Simulation summary

gas-phase dissociation InOCl⁺ → InO⁺ (as loosely held pieces) + Cl by ωB97M-V//ωB97X-D3(BJ) (remark: not checked against measurements) → fragmentation energy at 0 K 2.71 eV
B-Nb2O5 (C2/c), interstitial Al, with the pure elements as reservoirs by r²SCAN with HSE06 band edges (remark: a lower state may be missing; not checked against measurements) → formation energy (E_F = E_g/2) -6.91 eV, favored charge state for the Fermi level at the gap center 3 e